First-principles data

rhombohedral AlCuSi$_{2}$O$_{6}$ [R32] / SevenNet-0 (machine-learned potential) / lowest optical phonon frequency at Γ (imaginary shown as negative): -323.7 cm-1